DFT results

## tetragonal Ag1 Al1 Cu1 S4 Sc1 (I-4)
B1WC results
remark: doubtful: it includes the strain energy of another functional's geometry
energy of mixing from AgCuAl2S4 and AgCuSc2S4 in the I-42m structure: -5.582 meV/atom